{"formula": "SiO2 on Si(001)", "case": "Si dangling bond (backed by three Si, a model of the Pb1 centre) near the interface, 0.6 Å into the Si from interface 2, total charge 0, reaction: Si-H + H2O → Si-OH + H2", "xc": "r²SCAN", "remark": "one path at one site in one model; the products have a lower arrangement; not checked against measurements", "ΔE of the final state (reference: passivated site alone at q = 0 and free H2O) [eV]": -0.08}